First-principles data

Q: What does r²SCAN, for the best-conducting or the mean polarisation give for Ge1 Sr4 Zn3 (Pmm2, orthorhombic)?
A: The lowest plasmon energy (best-conducting or mean polarization) is 10.28 eV.

Q: What does r2SCAN give for Hg1 Ni2 Y2 (Immm, orthorhombic)?
A: The bulk modulus K is 95 GPa.

Q: What does r2SCAN give for As2 Ba1 Cu3 (C2/m, monoclinic)?
A: The bulk resistivity at room temperature is 48 μΩ·cm.

Q: What does r2SCAN give for the Fe1 P1 Se1 (100) surface (P2_1/c, monoclinic) (non-spin-polarized)?
A: The surface energy σ is 0.7 J/m2.

Task: estimate the DD-RSH-CAM with spin-orbit coupling result for O8 Pb1 Si3 (P3_221, trigonal).
Answer: computed DD-RSH-CAM minimum direct gap minus fundamental gap 0.00 eV

Task: estimate the G0W0 from r²SCAN, before the exciton result for K1 Nb1 O6 W1 (Ima2, orthorhombic).
Answer: computed fundamental gap from G0W0 without electron–hole interaction 4.93 eV

Q: What does r²SCANh, of the electrons alone, at long wavelengths give for Li1 Nb2 O5 (P1, triclinic)?
A: The refractive index (RI) is 2.491 and the birefringence is 0.636.

Task: estimate the r²SCAN+rVV10 result for S2 Se2 Si1 Sr2 (Ama2, orthorhombic).
Answer: computed smallest valence-to-conduction band separation at the same k-point 3.39 eV